DFT results

With r2SCAN+rVV10, we obtain for monoclinic C$_4$H$_2$Cl$_2$N$_4$O$_2$ (No. 15) a calculated E$_{gap}$ of 2.67 eV.
With HSE06, we obtain for triclinic C$_{10}$H$_{14}$MnN$_8$O$_2$ (No. 2) a calculated E$_{gap}$ of 5.23 eV.
With HSE06, we obtain for triclinic Bi$_{11}$Co$_2$O$_{20}$ (No. 1) a calculated E$_{gap}$ of 2.23 eV.
Calculations on monoclinic Cs$_2$TlNbS$_4$ (No. 12) with HSE06 yield a calculated E$_{gap}$ of 3.11 eV.